Computed values

bare Co(0001), N atom (bonded to 3 Si, and to Co of the surface) of intact adsorbed trisilylamine, coverage 1.19 per nm²
functional: RPBE ΔSCF on r2SCAN+rVV10 geometries
remark: its lab check passed, but had no case like this; at best metastable, as a reacted form is lower
N 1s binding energy (referenced to the Fermi level, calibrated to one measured line): 397.31 eV

a-Si<sub>3</sub>N<sub>4</sub> whose surface holds 4.3 F and 4.3 NH per nm², surface N atom (bonded to H and 2 Si, and to Al of the adsorbate; 0.8 Å below the adsorbate-free surface's top heavy atom) beside intact adsorbed AlCl3, adsorbate coverage of 0.86 per nm²
functional: HSE06 ΔSCF on r2SCAN+rVV10 geometries
remark: its lab check passed, but had no case like this; one small patch, and a learned potential made the glass; the surface is metastable, as it has a lower form
binding energy E<sub>b</sub> of the nitrogen 1s level with respect to the vacuum level of the surface without adsorbates (calibrated to one measured line): 404.04 eV
N 1s binding energy shift relative to the substrate peak: 1.13 eV

OH-terminated amorphous InGaZnO<sub>4</sub> (6.9 OH nm⁻²), N atom (in C4H13N2OZr; bonded to 2 C and Zr, and to Ga of the surface) of the adsorbed product of the step O-Zr(NMe2)3* + H2O → O-Zr(NMe2)2(OH)* + HNMe2 (earlier: Zr(NMe2)4 binds at O-H and loses NMe2 as HNMe2), adsorbate coverage of 0.86 per nm²
functional: HSE06 ΔSCF on r2SCAN+rVV10 geometries
remark: its lab check passed, but had no case like this; one small patch, and a learned potential made the glass; the surface is metastable, as it has a lower form; the product may have lower forms
binding energy E<sub>b</sub> of the nitrogen 1s level with respect to the vacuum level of the surface without adsorbates (calibrated to one measured line): 403.66 eV

clean TiN(100), N atom (bonded to 2 H and C, and to Ti of the surface) of intact adsorbed MeNH2, adsorbate coverage of 0.86 per nm²
functional: r2SCAN ΔSCF on r2SCAN+rVV10 geometries
remark: its lab check passed, but had no case like this
N 1s binding energy (referenced to the Fermi level, calibrated to one measured line): 400.92 eV
N 1s binding energy shift relative to the substrate peak: 3.70 eV
initial-state N 1s chemical shift referenced to the substrate signal: 1.88 eV
screening component of the substrate-referenced nitrogen 1s binding-energy shift: 1.82 eV

hydroxylated α-Al<sub>2</sub>O<sub>3</sub>(0001) (15.3 bridging OH/nm²), N atom (in a molecule with no bond to the surface; bonded to H, C and N; donating an H bond to O) of intact adsorbed 1,2,4-triazole, adsorbate coverage of 0.73 per nm²
functional: r2SCAN ΔSCF on r2SCAN+rVV10 geometries
binding energy E<sub>b</sub> of the nitrogen 1s level with respect to the vacuum level of the surface without adsorbates (calibrated to one measured line): 405.46 eV

uncovered, distorted (100) face of TaN in its cubic phase, surface N atom (bonded to 5 Ta, and to W of the adsorbate; 0.6 Å below the adsorbate-free surface's top heavy atom) beside intact adsorbed WCl5, adsorbate coverage of 0.65 per nm²
functional: r2SCAN ΔSCF on r2SCAN+rVV10 geometries
remark: its lab check passed, but had no case like this; the thin slab distorts; the surface is metastable, as it has a lower form; the slab is probably too thin, so it may be 0.4 eV off
N 1s binding energy (referenced to the Fermi level, calibrated to one measured line): 397.97 eV
N 1s binding energy shift relative to the substrate peak: -0.45 eV
initial-state N 1s chemical shift referenced to the substrate signal: -0.50 eV
screening component of the substrate-referenced nitrogen 1s binding-energy shift: 0.05 eV

AlN(10-10) fully covered with Al-NH<sub>2</sub> and N-H groups (one NH<sub>2</sub> per top Al, one H per top N), surface N atom (bonded to 3 H and Al; donating an H bond to N, donating an H bond to O; 0.1 Å above the adsorbate-free surface's top heavy atom) beside reacted acetic acid (split into C2H3O2 (with no bond to the surface) and H (on N)), adsorbate coverage of 1.08 per nm²
functional: r2SCAN ΔSCF on r2SCAN+rVV10 geometries
remark: its lab check passed, but had no case like this; other products may be lower
binding energy E<sub>b</sub> of the nitrogen 1s level with respect to the vacuum level of the surface without adsorbates (calibrated to one measured line): 403.87 eV
N 1s binding energy shift relative to the substrate peak: 3.00 eV
initial-state N 1s chemical shift referenced to the substrate signal: 1.67 eV
screening component of the substrate-referenced nitrogen 1s binding-energy shift: 1.33 eV

clean (110) surface of tungsten, N atom (in H3N2; bonded to 2 H and N, and to W of the surface) of the adsorbed product of the step N2H4 → NHNH2* + H* (N2H4 dissociates at a bond to H), adsorbate coverage of 0.88 per nm²
functional: RPBE ΔSCF on r2SCAN+rVV10 geometries
remark: its lab check passed, but had no case like this; the product may have lower forms
N 1s binding energy (referenced to the Fermi level, calibrated to one measured line): 400.62 eV

(2×1)-reconstructed Si(100) surface with one Si–NH<sub>2</sub> and one Si–H per dimer, all Si–NH<sub>2</sub> on the same side of the row, surface N atom (bonded to 2 H and Si, and to Si of the adsorbate; donating an H bond to I, donating an H bond to N; level with the adsorbate-free surface's top heavy atom) beside reacted SiH2I2 (split into H2ISi (on N) and I (with no bond to the surface)), adsorbate coverage of 0.85 per nm²
functional: HSE06 ΔSCF on r2SCAN+rVV10 geometries
remark: its lab check passed, but had no case like this; other products may be lower
binding energy E<sub>b</sub> of the nitrogen 1s level with respect to the vacuum level of the surface without adsorbates (calibrated to one measured line): 404.00 eV

bare Cu(111), N atom (bonded to 2 C and Si, and to Cu of the surface) of intact adsorbed SiH3(NEt2), coverage 1.14 per nm²
functional: RPBE ΔSCF on r2SCAN+rVV10 geometries
remark: its lab check passed, but had no case like this
N 1s binding energy (referenced to the Fermi level, calibrated to one measured line): 398.76 eV

fluorinated monoclinic HfO2(001), with 7.6 bridging F per nm², N atom (bonded to H and 2 C, and to Hf of the surface; donating an H bond to O) of intact adsorbed HNMe2, coverage 0.95 per nm²
functional: HSE06 ΔSCF on r2SCAN+rVV10 geometries
remark: its lab check passed, but had no case like this; one of several forms of this termination; the surface is metastable, as it has a lower form
binding energy E<sub>b</sub> of the nitrogen 1s level with respect to the vacuum level of the surface without adsorbates (calibrated to one measured line): 405.69 eV

hydroxylated α-cristobalite SiO<sub>2</sub>(101) (single silanols, 4.9 OH/nm²), N atom (in C10H26MoN3O; bonded to H, C and Mo) of the adsorbed product of the step O-Mo(NtBu)2(NMe2)* + H2O → O-Mo(NtBu)(NHtBu)(NMe2)(OH)* (earlier: Mo(NtBu)2(NMe2)2 binds at O-H and loses NMe2 as HNMe2), adsorbate coverage of 0.61 per nm²
functional: PBEsol ΔSCF on r2SCAN+rVV10 geometries
remark: its lab check passed, but had no case like this; the product may have lower forms
binding energy E<sub>b</sub> of the nitrogen 1s level with respect to the vacuum level of the surface without adsorbates (calibrated to one measured line): 403.83 eV